DFT results

When GaMe3 adsorbed on bare Ta(110) (coverage 0.81 per nm², intact) is calculated with rev-vdW-DF2 (remark: at best metastable, as a reacted form is lower in r2SCAN+rVV10), the shortest bond from adsorbate Ga to surface Ta is 2.76 Å.